Calculated properties

Sc2InY3N6 in No. 164 by r2SCAN -> cell volume per atom 13.2 Å^3/atom